crystal & space group & system & theory & result \\
\hline
SrLi$_2$Ge & Pmmn, No. 59 & - & PBE & volume 23 Å³/atom \\
ThSbTe & I4/mmm & - & r2SCAN+rVV10 & shear modulus 39 GPa; Young's modulus 100 GPa \\
LaFe2As2 & I4/mmm & double counting: fixed, kelvin: 600 & PBEsol+DMFT at 600 K with a fixed double counting & magnetic ions' share of the states at the poorer edge of the gap by DMFT, taken as 0 if there is no gap or a wide band sets it 0.0 % \\
RuLaGe$_3$ & I4mm, No. 107 & - & r2SCAN & volume 20 Å³/atom \\